Calculated properties

r²SCAN predicts that a Ga atom (bonded to 5 O; 3.33 Å from the defect) at interstitial H (charge -1; as H on metal; nearest metals Ga at 1.9 Å, Ga at 2.0 Å, In at 2.0 Å, Zn at 2.6 Å and In at 3.3 Å) in amorphous In-Ga-Zn-O (In:Ga:Zn = 2:3:1) (remark: such values missed their lab check; a learned potential made the glass; usually not the lowest form at this charge) has a quadrupole coupling C_Q of ⁷¹Ga of 13.9 MHz and a field-gradient asymmetry η of 0.68.
rev-vdW-DF2 gives the band of the antisymmetric C-H stretch of CH3 bonded to Si (the lower in wavenumber of 2 such; one mode per cell) at the reacting site after the step SiMe3(NMe2) → SiMe3* + NMe2* on clean β-Si3N4(0001) surface (1.5 nm² surface cell) (remark: not checked against measurements; the product may have lower forms) an infrared intensity (per cell, field normal to the surface) of 4.5 km/mol.
r²SCAN gives a gallium vacancy near the interface of SiO2 with the two polar faces of GaN (5.9 Å into GaN from interface 1, Ga-face (0001) GaN against SiO2, site bonded to 4 N, EF at the GaN VBM, μ_Ga from α-Ga) (remark: one site in one model; not converged with the cell's size; an unsure charge correction; not checked against measurements) a formation energy (charge -2) of 9.47 eV and a formation energy (charge -3) of 11.09 eV.
r²SCAN predicts that a Be-on-La substitution in hexagonal La2O3 (P-3m1) has a unpaired electrons (charge +2) of 1, a unpaired electrons (charge +1) of 0.0, a unpaired electrons (charge -1) of 0.0 and a local moment on the Be atom (charge +2, in its PAW sphere) of 0.00 μB.
rev-vdW-DF2 predicts that an ordered monolayer of the thiol C6H5F9S (R-SH → RS* + ½ H2, R = 1H,1H,2H,2H-perfluorohexyl) on clean Al(111) (coverage 2.9 molecules nm⁻², 1 per surface cell) (remark: this kind of calculation missed its lab check; such changes were mostly too negative; a thicker slab binds a little more weakly) has a change in work function on coating of 0.20 eV.
HSE06 (relaxed in HSE06) gives an O vacancy holding one H in amorphous In-Sc oxide (In:Sc = 5:1) (mean over sites) (remark: a learned potential made the glass; not checked against measurements; in r2SCAN it would probably ionise first at some sites) a lowest single-hop barrier (charge +1, from H on metal to a hydroxyl) of 1.48 eV.
r²SCAN+rVV10//rev-vdW-DF2 predicts that the surface reaction CF3C(O)2CHC(CF3)O_ads → CF3C(O)2CC(CF3)O_ads + H_ads on single-crystal Ir(100) (remark: the same calculation in rev-vdW-DF2 missed its lab check) has an activation barrier from the adsorbed reactant of 0.58 eV.
optB88-vdW//rev-vdW-DF2 predicts that Al(N(CH3)2)3 adsorbed on Al/Sc-terminated Al3Sc(111) precovered with 2.0 Me-amd per nm² (2.03 nm² cell, Me-amd: N,N'-dimethylacetamidinate) (remark: the same calculation in rev-vdW-DF2 missed its lab check on clean surfaces) has an adsorption energy (negative if bound) of -1.79 eV and a change in adsorption energy from the clean surface (positive if weaker) of 0.34 eV.
RPBE on r²SCAN geometries gives K diffusing by the vacancy mechanism in AlMo3 (Pm-3n) (on the Mo sublattice, in a pair with one Mo vacancy) (remark: the same calculation in r2SCAN missed its lab check) an activation energy of diffusion at a fixed vacancy concentration of 1.92 eV.
harmonic transition-state theory on rev-vdW-DF2 predicts that the elementary step CCHCHCHO* + O* → CCHCHCO* + OH* on Pt(111) (remark: this method missed its lab check on barriers) has a log10 of the forward rate constant in s⁻¹ (200 °C, per site at unit coverages) of 1.6, a log10 of the forward rate constant in s⁻¹ (300 °C, per site at unit coverages) of 3.6, a log10 of the forward rate constant in s⁻¹ (400 °C, per site at unit coverages) of 4.9 and a log10 of the backward rate constant in s⁻¹ (300 °C, per site at unit coverages) of -1.1.
LDA on r²SCAN+rVV10 geometries predicts that the Mo/o-Hf0.5Zr0.5O2/Mo stack in short circuit ((001)-oriented Pca2_1 film, (110)-oriented metal) (8 cation planes thick, ordered alloy, bcc Mo strained to fit the film, abrupt single-domain model, polarization counted from cubic fluorite, with 1/2 O added for each outermost cation at its top interface, at the top electrode) (remark: the same calculation in r2SCAN+rVV10 missed its lab check; includes any change in the interface's bonding) has a change in the electron barrier on polarization switching (pointing away from the electrode minus toward it) of -0.19 eV.
RPBE//rev-vdW-DF2 predicts that SiCHCH2(ads) → CH2CH(ads) + Si(ads) on Al/Cu-terminated θ-CuAl2(101) has an activation barrier from the adsorbed reactant of 0.78 eV.
PBE0-D3(BJ) on r²SCAN+rVV10 geometries predicts that the reaction Sn-O + HF → Sn-F + H-O of one molecule with one Sn-O bond in amorphous ZnSnO3 (at one 2.04 Å bond picked as typical, with the attacked Sn bonded to 6 O, and the leaving O to 2 Sn and 1 Zn at angles of 127° and 128° to the bond) (remark: the same calculation in r2SCAN+rVV10 missed its lab check on reaction energies; a learned potential made the glass; other bonds change too; the search is unsure in glasses with a metal; the molecule falls apart with no barrier; the attacked bond doesn't fully break; includes a lasting rearrangement of the glass) has a reaction energy (from the free gas and the empty glass, negative if favourable) of 0.28 eV.
r²SCAN+rVV10 predicts that AlN(0001) with 4.0 × 10¹⁴ HCl/cm² adsorbed on an initial termination of 75% Al–NH2 and 25% Al–NH3 (1.00 nm² supercell) (remark: the polar slab has an unscreened field) has a mean Bader charge (added H bonded to 1 N) of 0.44 e and a mean H-N bond length (added H bonded to 1 N) of 1.033 Å.
HSE06 on r²SCAN geometries gives an In atom (bonded to 5 O at 2.10 to 2.23 Å) in amorphous In-Ga-Zn-O (In:Ga:Zn = 5:1:6) (defect-free, melt-quenched sample 7) (remark: such values missed their lab check, which had only other elements; a learned potential made the glass) a quadrupole coupling C_Q of ¹¹⁵In of 180 MHz.
PBEsol predicts that an α-In2Se3-type monolayer of In2S2Se (S-In-S-In-Se from the bottom) (the polar form is the one with its fourfold metal below, in a form with sixfold metals and the middle anion off-centre, on the polar form's lattice) (remark: not checked against measurements) has an energy relative to the polar form of 12.66 meV per 5-atom cell.